| compound | symmetry | theory | θ$_D$ from the mean sound velocity [K] | measured |
|---|---|---|---|---|
| Cs4TlIn3I8 | P-3m1 | PET-OMAD-S (machine-learned potential) | 88.99 | - |
| indium gallium antimonide (In$_2$GaSb$_3$) | Imm2 | PET-OMAD-S (machine-learned potential) | 205.3 | - |
| zinc-blende GaAs | - | DFT (PBE) | 322.6 | Debye temperature 344 K (0 K) |
| Al5PAs3Sb | Cm | PET-OMAD-S (machine-learned potential) | 360.3 | - |
| HfGeN$_2$O | Cc | DFT (PBE) | 310.7 | - |
| Ge$_5$SnSiC$_5$ | Pm | PET-OMat-S (machine-learned potential) | 491.2 | - |
| CdZnNbVO$_7$ | P1 | PET-OMat-S (machine-learned potential) | 330.8 | - |
| 2H-SiC | P63mc | PET-OMat-S (machine-learned potential) | 1147 | SiC (adamantine): Debye temperature 1185 K (single crystal) |
| WSO6 | R-3 | PET-MAD-S 1.6 (machine-learned potential) | 697.8 | - |
| GaSc$_2$SbSeTe$_5$ | Pm | SevenNet-0 (machine-learned potential) | 113.5 | - |
| Hf$_2$Ta$_3$CN$_4$ | Cm | PET-OMat-S (machine-learned potential) | 431.9 | - |
| Zr3TiO8 | C222 | MACE-MPA-0 (machine-learned potential) | 413.1 | - |
| ordered Al$_{0.5}$Sc$_{0.25}$Ga$_{0.25}$N | Cm | MACE-MPA-0 (machine-learned potential) | 772.2 | - |
| ordered Zr$_{0.5}$Ti$_{0.5}$SiN$_2$O | P1 | MACE-MPA-0+D3(BJ) (machine-learned potential) | 501.3 | - |
| Cs$_2$CdCl$_2$F$_2$ | I4/mmm | PBE+D3(BJ) | 165.4 | - |
| CuAu-ordered In$_{0.5}$Ga$_{0.5}$P | P$\bar{4}$m2 | PBEsol+D3 | 345.1 | - |
| Ga2AlAs3 | Cmc21 | PET-OMAD-S (machine-learned potential) | 322.1 | - |
| ordered K$_{0.5}$Na$_{0.5}$Ta$_{0.5}$Nb$_{0.5}$O$_3$ | Pmmm | MACE-MPA-0 (machine-learned potential) | 602.9 | - |
| GeHfSiN$_4$ | Pm | PET-OMAD-S (machine-learned potential) | 430.7 | - |
| Ag$_8$OF$_3$ | P$\bar{3}$m1 | SevenNet-l3i5 (machine-learned potential) | 202.2 | - |
| ordered Ba$_{0.5}$Sr$_{0.5}$Hf$_{0.5}$Ti$_{0.5}$O$_3$ | Pmm2 | DFT (PBEsol) | 509.0 | - |
| Si$_2$CSn | Cm | PET-OMAD-S (machine-learned potential) | 401.2 | - |
| Co6PdPtSi8 | R3 | SevenNet-0 (machine-learned potential) | 415.3 | - |
| ordered Ga$_{0.8}$Al$_{0.2}$As | Imm2 | PET-OMAD-S (machine-learned potential) | 318.4 | - |